Calculations on L10 FePd (P4/mmm) with PBEsol yield a current weighted mean free path at 300 K of 71 nm and a currents spin polarisation towards the majority of 88 %.